compound & space group & system & functional & average volume per atom [Å³ per atom] \\
\hline
Ti3Co3Ge2Si & P-6 & at 12 GPa & PET-OMAD-S (machine-learned potential) & 12.3 \\